[r²SCAN] cubic La2O3 [Ia-3], interstitial F (remark: the guest may have taken a host atom's site): Bader charge of the F atom (defect charge +1) = -0.83 e
[r²SCAN] MgSe₈Zn₇ [F4̄3m], Fᵢ, alloy with ordered site occupancies: Bader charge of the F atom (defect charge +1) = -0.84 e, Bader charge of the F atom (defect charge -1) = -0.89 e
[r²SCAN] B-Nb2O5 [C2/c], interstitial F (remark: this charge state isn't settled): Bader charge of the F atom (defect charge +5) = -0.71 e